{"compound": "Ru₂CoPt₄Al", "space_group": "P4/mmm", "method": "DFT-PBEsol", "remark": "not the ground state", "net magnetic moment [μB per atom]": 0.3}
{"compound": "RuGa₂", "space_group": "P4/mmm", "method": "DFT (r2SCAN)", "bulk modulus [GPa]": 146}
{"compound": "Mn₃Pt", "space_group": "Pm3̄n", "method": "DFT (r2SCAN)", "remark": "not the ground state", "net magnetic moment [μB per atom]": 3.0}
{"compound": "ScPdNS", "space_group": "P4/mmm", "system": "in the unit cell of ScNiNS", "method": "DFT-PBEsol", "density of states within about 0.2 eV of the Fermi level [states/eV per atom]": 0.239, "mean Fermi velocity [10⁵ m/s]": 8.783}
{"compound": "SrAuIn", "space_group": "Pnma", "method": "DFT-PBEsol", "formation energy [eV per atom]": -0.7}
{"compound": "TiNiCo2", "space_group": "P4/mmm", "method": "DFT-PBEsol", "net magnetic moment [μB per atom]": 0.4}
{"compound": "PtNi₄", "space_group": "I4/mmm", "method": "DFT (LDA)", "lowest optical phonon at the zone centre (negative if imaginary) [cm⁻¹]": 103.9}
{"compound": "CoPt₁₂Pd₃", "space_group": "P4/mmm", "method": "MACE-MPA-0 (machine-learned potential)", "volume [Å³ per atom]": 15}